DFT results

Task: estimate the r²SCAN+rVV10 result for the ligand transfer F* + BCl3 → Cl* + BFCl2, which hands Cl to a top Ga atom (originally bonded to 5 F; already with 1 Cl in place of as many F) on GaF₃(01-12) at its fivefold site (2.01 nm² cell) (remark: other bonds change too; the ligand ends on another atom).
Answer: zero-point energy correction to the reaction energy, from separated reactants to separated products 0.02 eV

Q: What does r²SCAN+rVV10 give for the etch step (*Ge)GeHCl2 + H(g) → *Ge• + GeH2Cl2(g) (H• breaking the last Ge-Ge back bond) on H-terminated Ge(111) with one H per top-layer Ge atom (1.25 nm² cell) (remark: its electronic state is in doubt)?
A: The zero-point energy correction to the reaction energy, from separated reactants to separated products is 0.19 eV.

Task: estimate the r²SCAN+rVV10 result for the reaction Y-O + HBr → Y-Br + H-O of one molecule with one Y-O bond in amorphous phase of Y₂O₃ (at one 2.45 Å bond picked as typical, with the attacked Y bonded to 7 O, and the leaving O to 4 Y at angles of 88°, 91° and 141° to the bond) (remark: a learned potential made the glass; other bonds change too; the molecule falls apart with no barrier; the attacked bond doesn't fully break).
Answer: ZPE correction to the reaction energy (from the gas-phase molecule and pristine glass) 0.17 eV

Task: estimate the r²SCAN+rVV10 result for the reaction O-H* + Ti(NEt2)4 → O-Ti(NEt2)3* + HNEt2 (first ligand exchange) on hydroxylated anatase TiO₂(001), OH_t density = 4.7 nm⁻² (t = terminal) (1.28 nm² cell).
Answer: zero-point energy correction to the reaction energy from the separated reactants to the separated products 0.04 eV

Q: What does r²SCAN+rVV10 give for the etch step *NH2 + *NH → *N + NH3(g) (NH3 forming from NH2 and a neighbouring NH; once the site has reacted with 3 HF) on adsorbate-free TiN(100) (1.16 nm² cell) (remark: the initial surface may have a lower form; the reference surface relaxed to a lower form)?
A: The ZPE(separated products) − ZPE(reactants) is -0.08 eV.

Task: estimate the r²SCAN+rVV10 result for the reaction Al-O + HF → Al-F + H-O of one molecule with one Al-O bond in amorphous phase of MgAl₂O₄ (at one 1.76 Å bond picked for a low transition state, with the attacked Al bonded to 4 O, and the leaving O to 2 Al and 1 Mg at angles of 109° and 151° to the bond) (remark: a learned potential made the glass; other bonds change too; the attacked bond doesn't fully break).
Answer: ZPE correction to the reaction energy (from the gas-phase molecule and pristine glass) 0.10 eV

Q: What does r²SCAN+rVV10 give for the reaction La-O + HCl → La-Cl + H-O of one molecule with one La-O bond in amorphous phase of La₂Hf₂O₇ (at one 2.55 Å bond picked as typical, with the attacked La bonded to 8 O, and the leaving O to 2 Hf and 2 La at angles of 95°, 99° and 129° to the bond) (remark: a learned potential made the glass; other bonds change too; the molecule falls apart with no barrier; the attacked bond doesn't fully break)?
A: The ZPE correction to the reaction energy (from the gas-phase molecule and pristine glass) is 0.15 eV.

Task: estimate the r²SCAN+rVV10 result for the reaction Si-Si + H2S → Si-SH + H-Si of one molecule with one Si-Si bond in amorphous H₁₂Si₁₀₈ (a-Si:H, 10 at.% H) (at one 2.35 Å bond picked for a low transition state, with the attacked Si bonded to 4 Si, and the leaving Si to 4 Si at angles of 99°, 104° and 119° to the bond) (remark: a learned potential made the glass; other bonds change too; some cells of the glass have a lower form).
Answer: ZPE correction to the reaction energy (from the gas-phase molecule and pristine glass) 0.05 eV

Task: estimate the r²SCAN+rVV10 result for the reaction Zr-O + CH3OH → Zr-OCH3 + H-O of one molecule with one Zr-O bond in amorphous phase of ZrO₂ (at one 2.01 Å bond picked for a low transition state, with the attacked Zr bonded to 7 O, and the leaving O to 2 Zr at an angle of 150° to the bond) (remark: a learned potential made the glass; other bonds change too; the molecule falls apart with no barrier; includes a lasting rearrangement of the glass).
Answer: ZPE correction to the reaction energy (from the gas-phase molecule and pristine glass) 0.12 eV

Q: What does r²SCAN+rVV10 give for the reaction CH3* + H* → CH4(g) (recombinative desorption) at two bonded surface atoms (C-CH3 and C-H) on otherwise H-terminated diamond (110) surface (1.07 nm² cell)?
A: The ΔE_ZPE of the reaction, with the products at infinite separation is -0.24 eV.

Task: estimate the r²SCAN+rVV10 result for the reaction B-N + H2S → B-SH + H-N of one molecule with one B-N bond in a-BN with sp² hybridization (at one 1.48 Å bond picked for a low transition state and for a low product, with the attacked B bonded to 3 N, and the leaving N to 3 B at angles of 102° and 143° to the bond) (remark: the glass is a bond-switching model; other bonds change too).
Answer: ZPE correction to the reaction energy (from the gas-phase molecule and pristine glass) 0.20 eV

Q: What does r²SCAN+rVV10 give for the etch step *Al + *OH + HCl(g) → *Al-Cl + H2O(g) (HCl turning OH into H2O) on AlN(0001), with OH on three in four of the top Al atoms and H2O on the rest (1.00 nm² cell) (remark: other bonds change too; the polar slab has an unscreened field; the surface is metastable, as it has a lower form)?
A: The zero-point energy correction to the reaction energy from separated reactants to separated products is 0.04 eV.

Q: What does r²SCAN+rVV10 give for the reaction SiH4(g) + NH2* → NH(SiH3)* + H2(g) (exchange with a surface group; the molecule's Si atom gives one of its own H atoms to the leaving group, and takes the surface's) at a surface In atom on otherwise clean InN(10-10) (a neighbouring N bears H, 1.61 nm² cell) (remark: the surface rearranged as it relaxed)?
A: The zero-point energy correction to the reaction energy from the separated reactants to the separated products is -0.18 eV.

Task: estimate the r²SCAN+rVV10 result for the reaction Si-O + HCl → Si-Cl + H-O of one molecule with one Si-O bond in amorphous MgSiO3 (at one 1.63 Å bond picked for a low transition state, with the attacked Si bonded to 4 O, and the leaving O to 1 Si and 2 Mg at angles of 113° and 127° to the bond) (remark: a learned potential made the glass; other bonds change too; the molecule falls apart with no barrier; the attacked bond doesn't fully break).
Answer: ZPE correction to the reaction energy (from the gas-phase molecule and pristine glass) 0.16 eV

Q: What does r²SCAN+rVV10 give for the etch step HBr(g) → Br (on 2 Ga) + H (on 1 O) (HBr splitting its H-Br bond, starting over Ga and O) on uncovered (010) surface of beta-phase Ga₂O₃ (1.37 nm² cell) (remark: the surface is metastable, as it has a lower form)?
A: The zero-point term in the energy of reaction, referenced to the separated reactants is 0.16 eV.

Task: estimate the r²SCAN+rVV10 result for the etch step (*Si)2(*SiI)SiI + Br(g) → (*Si)2SiIBr + *SiI• (Br• breaking the Si-Si dimer bond) on (2×1) Si(100) with I on every dimer atom, one each (1.18 nm² cell) (remark: a ligand bridges two atoms, which the equation doesn't show; includes the strain of a crowded layer; without the halogen atom's spin-orbit coupling).
Answer: zero-point correction to ΔE_r, infinitely separated reactants to product 0.01 eV